- HfFe₂ intermetallic (Fd3̄m), moments aligned ↑↑↓↓: r²SCAN total magnetic moment per atom 0.00 Bohr magnetons per atom; vs measured: HfFe2 (MgCu2 type, Fd-3m): saturation moment per atom 0.973 μB
- cesium lithium chromium hydride (Cs₂LiCrH₆) (P3̄m1), FM state: revTPSS total magnetic moment per atom 0.30 Bohr magnetons per atom